First-principles data

r²SCAN run on cubic Sc₃PbN in Pm3̄m finished: atomic volume = 17.9 Å^3/atom